Simulation summary

With r2SCAN+SOC + Boltzmann transport with a constant mean free path, we obtain for full-Heusler Pd2ScSn (cell and coordinates from the r²SCAN meta-GGA) (remark: the same calculation in r2SCAN missed its lab check) an ordinary Hall coefficient R0 in the weak-field limit at 295 K (negative for electron-like carriers) of 3.77 ×10⁻¹⁰ m³/C.
With PBEsol + Boltzmann transport with a constant relaxation time, we obtain for Ni2Sc3Si3 [Cmcm] (r2SCAN-optimized geometry with lattice parameters a < b < c) (remark: the same calculation in r2SCAN missed its lab check on Hall coefficients for a constant mean free path) a low-field ordinary Hall constant at 295 K for a field applied along the a direction (positive if hole-like) of -3.23 ×10⁻¹⁰ m³/C, an ordinary Hall effect (OHE) coefficient in a weak b-axis magnetic field at 295 K (negative for electrons) of 4.76 ×10⁻¹⁰ m³/C, a low-field ordinary RH (295 K, H ∥ c) of 9.53 ×10⁻¹⁰ m³/C and an ordinary Hall coefficient R0 in the weak-field limit at 295 K, averaged over directions (negative for electron-like carriers) of 3.69 ×10⁻¹⁰ m³/C.
With PBEsol + Boltzmann transport with a constant relaxation time, we obtain for Ag2InMg [Fm-3m] (cell and coordinates from the r²SCAN meta-GGA) (remark: the same calculation in r2SCAN missed its lab check on Hall coefficients for a constant mean free path; the lattice has imaginary phonons at 295 K in one or more functionals) an ordinary Hall coefficient R0 in the weak-field limit at 295 K (negative for electron-like carriers) of 1.47 ×10⁻¹⁰ m³/C.
Calculations on delta-Ni3Sb (crystal structure from r2SCAN, cell edges a, c, b in order of increasing length) with HSE06 + Boltzmann transport with a constant mean free path (remark: the same calculation in r2SCAN missed its lab check) yield a low-field ordinary Hall constant at 295 K for a field applied along the a direction (positive if hole-like) of 0.968 ×10⁻¹⁰ m³/C, an ordinary Hall effect (OHE) coefficient in a weak b-axis magnetic field at 295 K (negative for electrons) of -0.426 ×10⁻¹⁰ m³/C, a low-field ordinary RH (295 K, H ∥ c) of 0.031 ×10⁻¹⁰ m³/C and an ordinary Hall coefficient R0 in the weak-field limit at 295 K, averaged over directions (negative for electron-like carriers) of 0.191 ×10⁻¹⁰ m³/C.
Calculations on Ge4La3Pd4 [Immm] (r2SCAN-optimized geometry with lattice parameters a < b < c) with PBEsol + Boltzmann transport with a constant mean free path (remark: the same calculation in r2SCAN missed its lab check; so anisotropic that a polycrystal's value can lie far from the mean) yield a low-field ordinary Hall constant at 295 K for a field applied along the a direction (positive if hole-like) of 3.77 ×10⁻¹⁰ m³/C, an ordinary Hall effect (OHE) coefficient in a weak b-axis magnetic field at 295 K (negative for electrons) of 1.86 ×10⁻¹⁰ m³/C, a low-field ordinary RH (295 K, H ∥ c) of -0.587 ×10⁻¹⁰ m³/C and an ordinary Hall coefficient R0 in the weak-field limit at 295 K, averaged over directions (negative for electron-like carriers) of 1.68 ×10⁻¹⁰ m³/C.
Calculations on InNZr2 [P63/mmc] (cell and coordinates from the r²SCAN meta-GGA) with PBEsol + Boltzmann transport with a constant mean free path (remark: the same calculation in r2SCAN missed its lab check) yield a low-field ordinary Hall constant at 295 K for a field applied along the a direction (positive if hole-like) of -3.75 ×10⁻¹⁰ m³/C, a low-field ordinary RH (295 K, H ∥ c) of -5.90 ×10⁻¹⁰ m³/C and an ordinary Hall coefficient R0 in the weak-field limit at 295 K, averaged over directions (negative for electron-like carriers) of -4.47 ×10⁻¹⁰ m³/C.
Calculations on Al2BLaRu2 [P4/mmm] (cell and coordinates from the r²SCAN meta-GGA) with HSE06 + Boltzmann transport with a constant mean free path (remark: the same calculation in r2SCAN missed its lab check) yield a low-field ordinary Hall constant at 295 K for a field applied along the a direction (positive if hole-like) of 8.28 ×10⁻¹⁰ m³/C, a low-field ordinary RH (295 K, H ∥ c) of 0.647 ×10⁻¹⁰ m³/C and an ordinary Hall coefficient R0 in the weak-field limit at 295 K, averaged over directions (negative for electron-like carriers) of 5.73 ×10⁻¹⁰ m³/C.
Calculations on Ge2Lu2Mg [P4/mbm] (cell and coordinates from the r²SCAN meta-GGA) with PBEsol + Boltzmann transport with a constant relaxation time (remark: the same calculation in r2SCAN missed its lab check on Hall coefficients for a constant mean free path) yield a low-field ordinary Hall constant at 295 K for a field applied along the a direction (positive if hole-like) of 0.712 ×10⁻¹⁰ m³/C, a low-field ordinary RH (295 K, H ∥ c) of 14.1 ×10⁻¹⁰ m³/C and an ordinary Hall coefficient R0 in the weak-field limit at 295 K, averaged over directions (negative for electron-like carriers) of 5.18 ×10⁻¹⁰ m³/C.
With HSE06 + Boltzmann transport with a constant mean free path, we obtain for Sc3NiSi3 [C2/m] (r2SCAN structure, axes b < a < c) (remark: the same calculation in r2SCAN missed its lab check) an ordinary Hall coefficient R0 in the weak-field limit at 295 K, averaged over directions (negative for electron-like carriers) of 4.63 ×10⁻¹⁰ m³/C.
Calculations on Au3Zr [Pmmn] (crystal structure from r2SCAN, cell edges a, c, b in order of increasing length) with LAK + Boltzmann transport with a constant mean free path (remark: the same calculation in r2SCAN missed its lab check; the mean Hall coefficient's sign depends on the scattering that is assumed; so anisotropic that a polycrystal's value can lie far from the mean) yield a low-field ordinary Hall constant at 295 K for a field applied along the a direction (positive if hole-like) of -1.09 ×10⁻¹⁰ m³/C, an ordinary Hall effect (OHE) coefficient in a weak b-axis magnetic field at 295 K (negative for electrons) of 0.385 ×10⁻¹⁰ m³/C, a low-field ordinary RH (295 K, H ∥ c) of 0.746 ×10⁻¹⁰ m³/C and an ordinary Hall coefficient R0 in the weak-field limit at 295 K, averaged over directions (negative for electron-like carriers) of 0.014 ×10⁻¹⁰ m³/C.
With HSE06 + Boltzmann transport with a constant relaxation time, we obtain for L12 Rh3V (cell and coordinates from the r²SCAN meta-GGA) (remark: the same calculation in r2SCAN missed its lab check on Hall coefficients for a constant mean free path) an ordinary Hall coefficient R0 in the weak-field limit at 295 K (negative for electron-like carriers) of 3.37 ×10⁻¹⁰ m³/C.
Calculations on PtSSb [P213] (cell and coordinates from the r²SCAN meta-GGA) with PBEsol + Boltzmann transport with a constant mean free path (remark: the same calculation in r2SCAN missed its lab check; the mean Hall coefficient's sign depends on the scattering that is assumed) yield an ordinary Hall coefficient R0 in the weak-field limit at 295 K (negative for electron-like carriers) of 3.57 ×10⁻¹⁰ m³/C.
Calculations on Co2Si2Y [I4/mmm] (cell and coordinates from the r²SCAN meta-GGA) with LAK + Boltzmann transport with a constant mean free path (remark: the same calculation in r2SCAN missed its lab check; a component's sign depends on the scattering that is assumed) yield a low-field ordinary Hall constant at 295 K for a field applied along the a direction (positive if hole-like) of 3.84 ×10⁻¹⁰ m³/C, a low-field ordinary RH (295 K, H ∥ c) of -0.056 ×10⁻¹⁰ m³/C and an ordinary Hall coefficient R0 in the weak-field limit at 295 K, averaged over directions (negative for electron-like carriers) of 2.54 ×10⁻¹⁰ m³/C.
Calculations on Y3AlC [Pm-3m] (r2SCAN structure) with PBEsol + Boltzmann transport with a constant relaxation time (remark: the same calculation in r2SCAN missed its lab check on Hall coefficients for a constant mean free path; its Fermi surface is small, so slight doping could change this greatly) yield an ordinary Hall coefficient R0 in the weak-field limit at 295 K (negative for electron-like carriers) of -315 ×10⁻¹⁰ m³/C.
With HSE06 + Boltzmann transport with a constant mean free path, we obtain for 6H-CaAlSi [P63/mmc] (r2SCAN structure) (remark: the same calculation in r2SCAN missed its lab check; the mean Hall coefficient's sign depends on the scattering that is assumed; so anisotropic that a polycrystal's value can lie far from the mean) a low-field ordinary Hall constant at 295 K for a field applied along the a direction (positive if hole-like) of -0.067 ×10⁻¹⁰ m³/C, a low-field ordinary RH (295 K, H ∥ c) of -1.94 ×10⁻¹⁰ m³/C and an ordinary Hall coefficient R0 in the weak-field limit at 295 K, averaged over directions (negative for electron-like carriers) of -0.692 ×10⁻¹⁰ m³/C.
With LAK + Boltzmann transport with a constant relaxation time, we obtain for Al3Zr2 [Fdd2] (r2SCAN cell and atomic positions, with b > a > c) (remark: the same calculation in r2SCAN missed its lab check on Hall coefficients for a constant mean free path; so anisotropic that a polycrystal's value can lie far from the mean) a low-field ordinary Hall constant at 295 K for a field applied along the a direction (positive if hole-like) of 3.59 ×10⁻¹⁰ m³/C, an ordinary Hall effect (OHE) coefficient in a weak b-axis magnetic field at 295 K (negative for electrons) of 3.03 ×10⁻¹⁰ m³/C, a low-field ordinary RH (295 K, H ∥ c) of 4.96 ×10⁻¹⁰ m³/C and an ordinary Hall coefficient R0 in the weak-field limit at 295 K, averaged over directions (negative for electron-like carriers) of 3.86 ×10⁻¹⁰ m³/C.
With r2SCAN+SOC + Boltzmann transport with a constant mean free path, we obtain for A15 SbV3 (cell and coordinates from the r²SCAN meta-GGA) (remark: the same calculation in r2SCAN missed its lab check) an ordinary Hall coefficient R0 in the weak-field limit at 295 K (negative for electron-like carriers) of 8.27 ×10⁻¹⁰ m³/C.
Calculations on In2PtSr [Cmcm] (crystal structure from r2SCAN, cell edges a, c, b in order of increasing length) with r2SCAN+SOC + Boltzmann transport with a constant relaxation time (remark: the same calculation in r2SCAN missed its lab check on Hall coefficients for a constant mean free path) yield a low-field ordinary Hall constant at 295 K for a field applied along the a direction (positive if hole-like) of -4.66 ×10⁻¹⁰ m³/C, an ordinary Hall effect (OHE) coefficient in a weak b-axis magnetic field at 295 K (negative for electrons) of 3.01 ×10⁻¹⁰ m³/C, a low-field ordinary RH (295 K, H ∥ c) of 0.006 ×10⁻¹⁰ m³/C and an ordinary Hall coefficient R0 in the weak-field limit at 295 K, averaged over directions (negative for electron-like carriers) of -0.550 ×10⁻¹⁰ m³/C.
Calculations on hexagonal RuScSi (cell and coordinates from the r²SCAN meta-GGA) with r2SCAN+SOC + Boltzmann transport with a constant mean free path (remark: the same calculation in r2SCAN missed its lab check; the mean Hall coefficient's sign depends on the scattering that is assumed; so anisotropic that a polycrystal's value can lie far from the mean) yield a low-field ordinary Hall constant at 295 K for a field applied along the a direction (positive if hole-like) of -1.45 ×10⁻¹⁰ m³/C, a low-field ordinary RH (295 K, H ∥ c) of -23.2 ×10⁻¹⁰ m³/C and an ordinary Hall coefficient R0 in the weak-field limit at 295 K, averaged over directions (negative for electron-like carriers) of -8.69 ×10⁻¹⁰ m³/C.
Calculations on Ti2AlN [P63/mmc] (r2SCAN structure) with LAK + Boltzmann transport with a constant relaxation time (remark: the same calculation in r2SCAN missed its lab check on Hall coefficients for a constant mean free path) yield a low-field ordinary Hall constant at 295 K for a field applied along the a direction (positive if hole-like) of -1.91 ×10⁻¹⁰ m³/C, a low-field ordinary RH (295 K, H ∥ c) of -2.14 ×10⁻¹⁰ m³/C and an ordinary Hall coefficient R0 in the weak-field limit at 295 K, averaged over directions (negative for electron-like carriers) of -1.99 ×10⁻¹⁰ m³/C.
Calculations on 3R-Ta2CS2 [R-3m] (r2SCAN structure) with LAK + Boltzmann transport with a constant relaxation time (remark: the same calculation in r2SCAN missed its lab check on Hall coefficients for a constant mean free path; without dispersion, so weakly bound layers or chains may lie too far apart; so anisotropic that a polycrystal's value can lie far from the mean; numerically unsure, as it hardly conducts in one direction) yield a low-field ordinary Hall constant at 295 K for a field applied along the a direction (positive if hole-like) of 5.21 ×10⁻¹⁰ m³/C, a low-field ordinary RH (295 K, H ∥ c) of -0.818 ×10⁻¹⁰ m³/C and an ordinary Hall coefficient R0 in the weak-field limit at 295 K, averaged over directions (negative for electron-like carriers) of 3.20 ×10⁻¹⁰ m³/C.
Calculations on GePdY [Imm2] (crystal structure from r2SCAN, cell edges a, c, b in order of increasing length) with HSE06 + Boltzmann transport with a constant mean free path (remark: the same calculation in r2SCAN missed its lab check; so anisotropic that a polycrystal's value can lie far from the mean) yield a low-field ordinary Hall constant at 295 K for a field applied along the a direction (positive if hole-like) of -0.191 ×10⁻¹⁰ m³/C, an ordinary Hall effect (OHE) coefficient in a weak b-axis magnetic field at 295 K (negative for electrons) of 6.98 ×10⁻¹⁰ m³/C, a low-field ordinary RH (295 K, H ∥ c) of 5.56 ×10⁻¹⁰ m³/C and an ordinary Hall coefficient R0 in the weak-field limit at 295 K, averaged over directions (negative for electron-like carriers) of 4.12 ×10⁻¹⁰ m³/C.
With LAK + Boltzmann transport with a constant relaxation time, we obtain for Ta6Zn7 [R-3m] (cell and coordinates from the r²SCAN meta-GGA) (remark: the same calculation in r2SCAN missed its lab check on Hall coefficients for a constant mean free path) a low-field ordinary Hall constant at 295 K for a field applied along the a direction (positive if hole-like) of 7.54 ×10⁻¹⁰ m³/C, a low-field ordinary RH (295 K, H ∥ c) of -23.1 ×10⁻¹⁰ m³/C and an ordinary Hall coefficient R0 in the weak-field limit at 295 K, averaged over directions (negative for electron-like carriers) of -2.66 ×10⁻¹⁰ m³/C.
Calculations on Pt8Ti [I4/mmm] (cell and coordinates from the r²SCAN meta-GGA) with PBEsol + Boltzmann transport with a constant relaxation time (remark: the same calculation in r2SCAN missed its lab check on Hall coefficients for a constant mean free path; the mean Hall coefficient's sign depends on the scattering that is assumed) yield a low-field ordinary Hall constant at 295 K for a field applied along the a direction (positive if hole-like) of -0.981 ×10⁻¹⁰ m³/C, a low-field ordinary RH (295 K, H ∥ c) of -0.992 ×10⁻¹⁰ m³/C and an ordinary Hall coefficient R0 in the weak-field limit at 295 K, averaged over directions (negative for electron-like carriers) of -0.985 ×10⁻¹⁰ m³/C.
Calculations on PbSr [Cmcm] (c < a < b setting) with RPBE + Boltzmann transport with electron-phonon scattering (remark: the same calculation in r2SCAN missed its lab check on Hall coefficients for a constant mean free path; so anisotropic that a polycrystal's value can lie far from the mean) yield a low-field ordinary Hall constant at 295 K for a field applied along the a direction (positive if hole-like) of -18.8 ×10⁻¹⁰ m³/C, an ordinary Hall effect (OHE) coefficient in a weak b-axis magnetic field at 295 K (negative for electrons) of 12.2 ×10⁻¹⁰ m³/C, a low-field ordinary RH (295 K, H ∥ c) of 0.087 ×10⁻¹⁰ m³/C, an ordinary Hall coefficient R0 in the weak-field limit at 295 K, averaged over directions (negative for electron-like carriers) of -2.18 ×10⁻¹⁰ m³/C and a Hall mobility μH limited by electron-phonon scattering (T = 295 K, from orientationally averaged quantities) of 5.4 cm²/(V s).
Calculations on CaIr2Ge2 [I4/mmm] (r2SCAN structure) with LAK + Boltzmann transport with a constant relaxation time (remark: the same calculation in r2SCAN missed its lab check on Hall coefficients for a constant mean free path) yield a low-field ordinary Hall constant at 295 K for a field applied along the a direction (positive if hole-like) of 3.73 ×10⁻¹⁰ m³/C, a low-field ordinary RH (295 K, H ∥ c) of -0.692 ×10⁻¹⁰ m³/C and an ordinary Hall coefficient R0 in the weak-field limit at 295 K, averaged over directions (negative for electron-like carriers) of 2.26 ×10⁻¹⁰ m³/C.
With PBEsol + Boltzmann transport with a constant mean free path, we obtain for Al2B2Ru3 [Cmmm] (r2SCAN cell and atomic positions, with b > a > c) (remark: the same calculation in r2SCAN missed its lab check) a low-field ordinary Hall constant at 295 K for a field applied along the a direction (positive if hole-like) of 0.572 ×10⁻¹⁰ m³/C, an ordinary Hall effect (OHE) coefficient in a weak b-axis magnetic field at 295 K (negative for electrons) of 0.812 ×10⁻¹⁰ m³/C, a low-field ordinary RH (295 K, H ∥ c) of 0.724 ×10⁻¹⁰ m³/C and an ordinary Hall coefficient R0 in the weak-field limit at 295 K, averaged over directions (negative for electron-like carriers) of 0.703 ×10⁻¹⁰ m³/C.
With r2SCAN + Boltzmann transport with a constant relaxation time, we obtain for WCoB [Pnma] (r2SCAN structure, axes b < a < c) (remark: this method missed its lab check on Hall coefficients for a constant mean free path) a low-field ordinary Hall constant at 295 K for a field applied along the a direction (positive if hole-like) of 6.55 ×10⁻¹⁰ m³/C, an ordinary Hall effect (OHE) coefficient in a weak b-axis magnetic field at 295 K (negative for electrons) of 9.09 ×10⁻¹⁰ m³/C, a low-field ordinary RH (295 K, H ∥ c) of -15.7 ×10⁻¹⁰ m³/C and an ordinary Hall coefficient R0 in the weak-field limit at 295 K, averaged over directions (negative for electron-like carriers) of -0.011 ×10⁻¹⁰ m³/C.
Calculations on AlHf2 [I4/mcm] (cell and coordinates from the r²SCAN meta-GGA) with r2SCAN+SOC + Boltzmann transport with a constant mean free path (remark: the same calculation in r2SCAN missed its lab check; so anisotropic that a polycrystal's value can lie far from the mean) yield a low-field ordinary Hall constant at 295 K for a field applied along the a direction (positive if hole-like) of 0.326 ×10⁻¹⁰ m³/C, a low-field ordinary RH (295 K, H ∥ c) of 4.26 ×10⁻¹⁰ m³/C and an ordinary Hall coefficient R0 in the weak-field limit at 295 K, averaged over directions (negative for electron-like carriers) of 1.64 ×10⁻¹⁰ m³/C.
Calculations on N5Ta4 [I4/m] (cell and coordinates from the r²SCAN meta-GGA) with LAK + Boltzmann transport with a constant mean free path (remark: the same calculation in r2SCAN missed its lab check; so anisotropic that a polycrystal's value can lie far from the mean) yield a low-field ordinary Hall constant at 295 K for a field applied along the a direction (positive if hole-like) of -2.39 ×10⁻¹⁰ m³/C, a low-field ordinary RH (295 K, H ∥ c) of -14.9 ×10⁻¹⁰ m³/C and an ordinary Hall coefficient R0 in the weak-field limit at 295 K, averaged over directions (negative for electron-like carriers) of -6.55 ×10⁻¹⁰ m³/C.
Calculations on NiSbZr [Pnma] (crystal structure from r2SCAN, cell edges b, a, c in order of increasing length) with HSE06 + Boltzmann transport with a constant relaxation time (remark: the same calculation in r2SCAN missed its lab check on Hall coefficients for a constant mean free path) yield a low-field ordinary Hall constant at 295 K for a field applied along the a direction (positive if hole-like) of 7.83 ×10⁻¹⁰ m³/C, an ordinary Hall effect (OHE) coefficient in a weak b-axis magnetic field at 295 K (negative for electrons) of 3.76 ×10⁻¹⁰ m³/C, a low-field ordinary RH (295 K, H ∥ c) of 6.44 ×10⁻¹⁰ m³/C and an ordinary Hall coefficient R0 in the weak-field limit at 295 K, averaged over directions (negative for electron-like carriers) of 6.01 ×10⁻¹⁰ m³/C.
With r2SCAN + Boltzmann transport with a constant relaxation time, we obtain for C4RuSc3 [Immm] (r2SCAN-optimized geometry with lattice parameters a < b < c) (remark: this method missed its lab check on Hall coefficients for a constant mean free path; the lattice has imaginary phonons at 295 K in one or more functionals; the mean Hall coefficient's sign depends on the scattering that is assumed; so anisotropic that a polycrystal's value can lie far from the mean) a low-field ordinary Hall constant at 295 K for a field applied along the a direction (positive if hole-like) of 2.20 ×10⁻¹⁰ m³/C, an ordinary Hall effect (OHE) coefficient in a weak b-axis magnetic field at 295 K (negative for electrons) of 6.16 ×10⁻¹⁰ m³/C, a low-field ordinary RH (295 K, H ∥ c) of 1.23 ×10⁻¹⁰ m³/C and an ordinary Hall coefficient R0 in the weak-field limit at 295 K, averaged over directions (negative for electron-like carriers) of 3.20 ×10⁻¹⁰ m³/C.